DFT results

We ran ωB97M-V//r2SCAN+rVV10 on the reaction O-H* + SiH3(NiPr2) → O-SiH3* + HNiPr2 (first ligand exchange) on α-quartz SiO2(10-10) with 7.6 vicinal silanols per nm² (1.31 nm² cell) (remark: not checked against measurements) and found that its energy of adsorption before reaction, with negative values for bound states is -0.76 eV, its energy of reaction between isolated reactants and isolated products is -0.67 eV, its reaction energy from separated reactants to adsorbed products, before desorption is -1.06 eV and its desorption energy of the gas-phase product is 0.39 eV.